Simulation summary

Compound  Symmetry  System  Theory  Mode frequency (harmonic) [1/cm]
β-Si3N4  P63/m  Hf on Si's site next to Mg on Si's site, charge -2, C1 but nearly Cs symmetry, local vibrational mode: the 2nd highest of 4, mostly of atoms other than the defect's Mg  PBEsol at r²SCAN's lattice  1186